Computed values

PBEsol run on LiSr3TaO6 [R-3c], neutral Sr vacancy, 44-atom cell finished: M_tot per cell = 2 Bohr magnetons, highest spin magnetic moment among all atomic sites = 0.178 Bohr magnetons
r2SCAN-L run on Ba3CaFe2O9 [P-3m1, trigonal], neutral calcium on the iron site, calculated in a cell of 30 atoms (remark: doubtful: the moment doesn't fit the electron count, so bands are partly filled on this k-mesh) finished: M_tot per cell = 2.243 Bohr magnetons, highest spin magnetic moment among all atomic sites = 2.220 Bohr magnetons
HSE12s run on CrSb3S8 [R-3m], neutral Cr-on-Sb antisite, 24-atom cell finished: M_tot per cell = 7.482 Bohr magnetons, highest spin magnetic moment among all atomic sites = 3.047 Bohr magnetons
r2SCAN+D3(BJ)-ATM run on tungsten dinitride [Fd-3m, cubic], tantalum incorporated on the tungsten sublattice, sublattice concentration 1/8 (remark: doubtful) finished: M_tot per cell = 0.000 Bohr magnetons, highest spin magnetic moment among all atomic sites = 0.000 Bohr magnetons
LDA run on Rb2MnI6 [Fm-3m, cubic], neutral iodine-site vacancy, calculated in a cell of 36 atoms (remark: doubtful: the moment doesn't fit the electron count, so bands are partly filled on this k-mesh) finished: M_tot per cell = 13.24 Bohr magnetons, highest spin magnetic moment among all atomic sites = 3.835 Bohr magnetons
optB86b-vdW run on AgRhGeS4 [Imma, orthorhombic], phosphorus incorporated on the sulfur sublattice (next to 1 Ag, 1 Ge and 2 Rh), sublattice concentration 1/16 (remark: doubtful) finished: M_tot per cell = 0.005 Bohr magnetons, highest spin magnetic moment among all atomic sites = 0.001 Bohr magnetons
PBEsol run on Cs2ScAgF6 [Fm-3m, cubic], neutral silver on the scandium site, calculated in a cell of 40 atoms finished: M_tot per cell = 1.995 Bohr magnetons, highest spin magnetic moment among all atomic sites = 0.440 Bohr magnetons
r2SCAN+rVV10 run on Al2Ge2O7 [P21/m, monoclinic], neutral germanium-site vacancy (site 1 of 2), calculated in a cell of 44 atoms finished: M_tot per cell = 2 Bohr magnetons, highest spin magnetic moment among all atomic sites = 0.761 Bohr magnetons
LDA run on CuRhF6 [R-3], Bi substituting for Rh, 1 in 4 finished: M_tot per cell = 7.95 Bohr magnetons, highest spin magnetic moment among all atomic sites = 0.799 Bohr magnetons
r2SCAN+rVV10 run on Ba2La2ZnW2O12 [R-3, rhombohedral], niobium incorporated on the tungsten sublattice, sublattice concentration 1/4 finished: M_tot per cell = 0.999 Bohr magnetons, highest spin magnetic moment among all atomic sites = 0.167 Bohr magnetons
MS-B86bl run on Al7P6As [Imm2, orthorhombic], silicon incorporated on the aluminum sublattice (site 1 of 4), sublattice concentration 1/14 (remark: doubtful) finished: M_tot per cell = 0.301 Bohr magnetons, highest spin magnetic moment among all atomic sites = 0.010 Bohr magnetons
r²SCAN run on Mg3BN3 [P4/mmm], Mn substituting for B, 1 in 8 finished: M_tot per cell = 0.000 Bohr magnetons
PBEsol run on BaPdAg2In4 [R-3m], Fe substituting for Pd, 1 in 4 (remark: doubtful) finished: M_tot per cell = 2.16 Bohr magnetons
PBEsol run on Li2YBiTe4 [P2/m, monoclinic], neutral yttrium-site vacancy, calculated in a cell of 32 atoms (remark: doubtful) finished: M_tot per cell = 0.149 Bohr magnetons, highest spin magnetic moment among all atomic sites = 0.012 Bohr magnetons
r²SCAN run on LaTaO4 [Cmc21], Gd substituting for Ta, 1 in 4 finished: M_tot per cell = 7 Bohr magnetons, highest spin magnetic moment among all atomic sites = 6.746 Bohr magnetons
LDA run on Te4O9 [R-3, rhombohedral], silver incorporated on the tellurium sublattice (6-fold site), sublattice concentration 1/8 (remark: doubtful: the moment doesn't fit the electron count, so bands are partly filled on this k-mesh) finished: M_tot per cell = 0.513 Bohr magnetons, highest spin magnetic moment among all atomic sites = 0.024 Bohr magnetons
optB86b-vdW run on copper zinc silicon selenide [Pmn21, orthorhombic], antimony incorporated on the silicon sublattice, sublattice concentration 1/4 (remark: doubtful: the moment doesn't fit the electron count, so bands are partly filled on this k-mesh) finished: M_tot per cell = 0.591 Bohr magnetons, highest spin magnetic moment among all atomic sites = 0.068 Bohr magnetons
PBEsol run on Bi2InS4I [C2/m, monoclinic], arsenic incorporated on the sulfur sublattice (next to 1 Bi and 2 In), sublattice concentration 1/24 finished: M_tot per cell = 0.988 Bohr magnetons, highest spin magnetic moment among all atomic sites = 0.231 Bohr magnetons
N12 run on cobalt pyroborate [P-1, triclinic], chromium incorporated on the cobalt sublattice (site 2 of 2), sublattice concentration 1/8 finished: M_tot per cell = 23 Bohr magnetons, highest spin magnetic moment among all atomic sites = 2.738 Bohr magnetons
PBEsol run on Ba2Ta2O7 [Cmcm], neutral Ba vacancy (6-fold site), 44-atom cell finished: M_tot per cell = 2 Bohr magnetons, highest spin magnetic moment among all atomic sites = 0.200 Bohr magnetons
PBEsol run on ScMnO3 [P21/c], S substituting for O (site 1 of 3), 1 in 24 (remark: not the ground state) finished: M_tot per cell = 32 Bohr magnetons, highest spin magnetic moment among all atomic sites = 3.382 Bohr magnetons
TM run on GaBP2 [P3m1, trigonal], neutral gallium-site vacancy (site 2 of 2), calculated in a cell of 32 atoms (remark: doubtful: the moment doesn't fit the electron count, so bands are partly filled on this k-mesh) finished: M_tot per cell = 0.875 Bohr magnetons, highest spin magnetic moment among all atomic sites = 0.067 Bohr magnetons
r²SCAN run on TaRh7 [Fm-3m, cubic], iron incorporated on the rhodium sublattice (next to 12 Rh), sublattice concentration 1/28 (remark: doubtful) finished: M_tot per cell = 0.600 Bohr magnetons
WC run on Zn3V2O8 [Cmce], Fe substituting for V, 1 in 4 finished: M_tot per cell = 3 Bohr magnetons, highest spin magnetic moment among all atomic sites = 2.173 Bohr magnetons
SCAN+rVV10 run on epsilon-iron monosilicide, rhodium incorporated on the iron sublattice, sublattice concentration 1/32 (remark: doubtful: the moment doesn't fit the electron count, so bands are partly filled on this k-mesh) finished: M_tot per cell = 31.76 Bohr magnetons, highest spin magnetic moment among all atomic sites = 1.775 Bohr magnetons
SOGGA run on CaCuW2O8 [P-1, triclinic], neutral hydrogen in an interstitial position, calculated in a cell of 36 atoms (remark: doubtful: the run may have ended in a false, metastable or unconverged electronic or spin state) finished: M_tot per cell = 0.001 Bohr magnetons, highest spin magnetic moment among all atomic sites = 0.000 Bohr magnetons
vdW-DF run on GaAl3P4 [Amm2], neutral P vacancy (next to 4 Al), 32-atom cell finished: M_tot per cell = 0.999 Bohr magnetons, highest spin magnetic moment among all atomic sites = 0.243 Bohr magnetons
r²SCAN run on MnBi2Te4 [P-1, triclinic], titanium incorporated on the bismuth sublattice (6-fold site), sublattice concentration 1/8 (remark: not the ground state) finished: M_tot per cell = 21 Bohr magnetons, highest spin magnetic moment among all atomic sites = 4.558 Bohr magnetons
PBEsol run on PrSF [P4/nmm, tetragonal], oxygen incorporated on the fluorine sublattice, 25% O-doped finished: M_tot per cell = 7 Bohr magnetons, highest spin magnetic moment among all atomic sites = 1.728 Bohr magnetons
MS-B86bl run on InAl3N4 [R3m], Cd substituting for Al (site 1 of 3), 1 in 12 (remark: doubtful: the moment doesn't fit the electron count, so bands are partly filled on this k-mesh) finished: M_tot per cell = 0.747 Bohr magnetons, highest spin magnetic moment among all atomic sites = 0.163 Bohr magnetons
PBEsol run on Gd2Ti2O7 [Fd-3m], Hf substituting for Gd, 1 in 8 finished: M_tot per cell = 48 Bohr magnetons, highest spin magnetic moment among all atomic sites = 6.819 Bohr magnetons
PBEsol run on PGO [P3, trigonal], bismuth incorporated on the lead sublattice (site 7 of 9), sublattice concentration 1/15 (remark: doubtful: the moment doesn't fit the electron count, so bands are partly filled on this k-mesh) finished: M_tot per cell = 0.501 Bohr magnetons, highest spin magnetic moment among all atomic sites = 0.006 Bohr magnetons